compound, space group, case, functional, result
NaCl-type calcium telluride, -, temperature: 300, Boltzmann equation in r²SCAN, "directionally averaged lattice contribution to the thermal conductivity at 300 K (DFT, r2SCAN) 10.03 W/(m·K); smallest eigenvalue of the κ_L tensor at 300 K (r2SCAN-BTE) 10.03 W/(m·K); ratio of maximum to minimum directional lattice thermal conductivity at 300 K from the Boltzmann transport equation with the r2SCAN functional 1.00; average frequency-normalised phonon broadening at 300 K at the r2SCAN level 1.4 %; fractional contribution of intermode tunnelling to κ_ph at T = 300 K from the phonon Boltzmann equation in r2SCAN 0.51 %"
strontium ruthenium oxide (Sr3RuO6), P2_1/c, -, r2SCAN meta-GGA, TDDFT absorption depth at 30.4 nm 17.6 nm; TDDFT absorption depth at 58.4 nm 10.1 nm; 30.4 nm reflectivity calculated with time-dependent DFT 1.79 %; 58.4 nm reflectivity calculated with time-dependent DFT 5.1 %